rev-vdW-DF2 predicts that one Sr atom on free-standing monolayer 1H-NbS2 with two S vacancies, one in each face and as close as they can be (where it lands) (remark: the same calculation in r2SCAN+rVV10 missed its lab check) has a distance from the sheet's mid-plane of 2.85 Å.
rev-vdW-DF2 on r2SCAN+rVV10 geometries gives one Cl2 molecule in amorphous SiO2 of ordinary density, built by bond switching (at one cell's bottleneck, in a ring of 7 Si and 7 O atoms, centred 1.94 Å from the nearest atom of the undisturbed glass, closest contact Cl to O 2.66 Å) (remark: not checked against measurements; the glass is a bond-switching model) an E_a for permeation (highest transition state on the easiest route through the glass vs. the free gas) of 1.79 eV and a percolation barrier for diffusion through the glass, measured from the deepest site of 2.33 eV.